## MoPt5Cu4 (P4/mmm), (101) surface, 10.9 Å film
AM05 results
remark: doubtful: it includes the strain energy of another functional's geometry
surface energy: 2.46 J/m²

## NiAs-type barium monoxide(10-10), 9.7 Å film
HISS results
remark: doubtful: it includes the strain energy of another functional's geometry
surface energy: 0.68 J/m²

## Sc2ZrGa2 (P4/mbm), (101) surface, 12.3 Å film
HISS results
remark: doubtful: it includes the strain energy of another functional's geometry
surface energy: 1.53 J/m²

## Ca2AlBiO6 (P21/c), (010) surface, 11.1 Å film
r²SCAN results
surface energy: 1.38 J/m²

## PdNi2Al3(1 1 0) (P4/mmm, tetragonal), 4.1 Å film
MACE-MPA-0 (machine-learned potential) results
surface energy: 1.46 J/m²

## α-Li2IrO3 (C2/m), (010) surface, 8.4 Å film
r²SCAN results
surface energy: 2.57 J/m²

## Ta2Ru(1 1 0) (P4/mmm, tetragonal), 6.7 Å film
LDA results
remark: doubtful: it includes the strain energy of another functional's geometry
surface energy: 2.82 J/m²

## CsGaH4 (Pnma), (100) surface, 14.8 Å film
PBEsol+SOC results
remark: doubtful: it includes the strain energy of another functional's geometry
surface energy: 0.14 J/m²

## V3S4 (trivanadium tetrasulfide) (C2/m, monoclinic), (1 1 0)-oriented surface, 15.3 Å film
PBEsol results
remark: not the ground state
surface energy: 1.13 J/m²

## L21 YAu2In(1 1 0), 7.3 Å film
LDA results
remark: doubtful: it includes the strain energy of another functional's geometry
surface energy: 1.20 J/m²

## MoNi2 (I4/mmm), (001) surface, 16.1 Å film
PBEsol results
surface energy: 2.48 J/m²

## VGaO2(11-20) (R-3m, rhombohedral), 6.9 Å film
PET-MAD-S 1.6 (machine-learned potential) results
surface energy: 1.52 J/m²

## Sc2Pt4AlGe(0 1 0) (Amm2, orthorhombic), 7.0 Å film
HSE06 results
remark: doubtful: it includes the strain energy of another functional's geometry
surface energy: 1.76 J/m²

## Ti4Al(1 0 0) (Imma, orthorhombic), 8.8 Å film
HSE06 results
remark: doubtful: it includes the strain energy of another functional's geometry
surface energy: 2.15 J/m²

## KCuTe (P-6m2), (11-20) surface, 11.0 Å film
LDA results
remark: doubtful: it includes the strain energy of another functional's geometry
surface energy: 0.46 J/m²

## AgTeSe4 (P2/c), (110) surface, 11.9 Å film
r²SCAN results
remark: doubtful: it includes the strain energy of another functional's geometry
surface energy: 0.06 J/m²

## In2HfCl2Br4(0 0 1) (C2/m, monoclinic), 17.9 Å film
r²SCAN results
surface energy: 0.05 J/m²

## Mo2Rh2Pt5(1 0 0) (C2/m, monoclinic), 16.5 Å film
PBEsol results
surface energy: 2.51 J/m²

## Ru5Rh (R32), (10-10) surface, 6.7 Å film
HISS results
remark: doubtful: it includes the strain energy of another functional's geometry
surface energy: 3.69 J/m²

## Y4NbN5(1 0 0) (I4, tetragonal), 11.2 Å film
PBEsol results
surface energy: 1.72 J/m²

## SrPd5Bi2(0 0 1) (Immm, orthorhombic), 5.7 Å film
r²SCAN results
surface energy: 0.99 J/m²

## VP4 (vanadium tetraphosphide) (C2/c, monoclinic), (0 0 1)-oriented surface, 5.4 Å film
MS1 results
remark: doubtful: it includes the strain energy of another functional's geometry
surface energy: 0.88 J/m²

## UHg2(10-10) (P6/mmm, hexagonal), 17.6 Å film
LDA results
surface energy: 1.30 J/m²

## CsNaCd2Sb2 (P-3m1), (11-20) surface, 7.3 Å film
MACE-MPA-0 (machine-learned potential) results
surface energy: 0.38 J/m²

## Hf2WTiO8(0 0 1) (Immm, orthorhombic), 10.1 Å film
SevenNet-l3i5 (machine-learned potential) results
surface energy: 0.84 J/m²

## SrIrBN (P4/nmm), (100) surface, 5.6 Å film
HSE06 results
remark: doubtful: it includes the strain energy of another functional's geometry
surface energy: 1.55 J/m²

## SrTa2O6 (C2/m), (010) surface, 5.8 Å film
HSE06 results
surface energy: 0.94 J/m²

## ordered Mg0.25Cd0.5Zn0.25Se(11-20) (P3m1, trigonal), 10.5 Å film
HISS results
remark: doubtful: it includes the strain energy of another functional's geometry
surface energy: 0.34 J/m²

## MnNi2Zn(1 0 0) (I4/mmm, tetragonal), 5.6 Å film
HSE06 results
remark: doubtful: it includes the strain energy of another functional's geometry
surface energy: 1.59 J/m²

## Ti3Ga(0 0 1) (Pmmn, orthorhombic), 10.2 Å film
HSE06 results
remark: doubtful: it includes the strain energy of another functional's geometry
surface energy: 2.04 J/m²

## Mn2FeNi(1 0 0) (I-4m2, tetragonal), 7.0 Å film
SOGGA results
remark: doubtful: it includes the strain energy of another functional's geometry
surface energy: 3.47 J/m²

## Hf6PdGa2(10-10) (P-62m, hexagonal), 20.2 Å film
HSE06 results
remark: doubtful: it includes the strain energy of another functional's geometry
surface energy: 2.06 J/m²